[HSE06] Cu2CdGeS3Te (Cm): computed VBM–CBM gap = 1.2 eV